First-principles data

ML GeS (structure type: SnS) (at -2% strain along the armchair axis with the other axis held, uniform polarization reversal at fixed lattice, s is the path length over all atoms) was studied in r2SCAN+rVV10 (remark: not checked against measurements), where its energy at s = 0.2 Å relative to the initial state equals 86.8 meV per 4-atom cell, its energy at s = 0.41 Å relative to the initial state equals 354.6 meV per 4-atom cell, its energy at s = 0.64 Å relative to the initial state equals 525.1 meV per 4-atom cell, its energy at s = 1.02 Å relative to the initial state equals 284.4 meV per 4-atom cell and its energy at s = 1.35 Å relative to the initial state equals 244.3 meV per 4-atom cell.